Computed values

asymmetric Σ3 [1-10] tilt boundary of a (55-1)/(117) bicrystal of bcc W by r2SCAN + Landauer transport (remark: this method missed its lab check; may not be converged) => specific resistance 1.57 fΩ m², mean electron reflection probability (incident from the (55-1) grain) 55.2 %, mean electron reflection probability (incident from the (117) grain) 58.8 %, Landauer conductance per area 0.3623 ×10¹⁵ S/m²